## Sr4O2IBr3 (Cm)
GGA-PBEsol results
remark: doubtful: two programs disagree under PBEsol
orientationally averaged effective hole mass (harmonic average): 1.276 m₀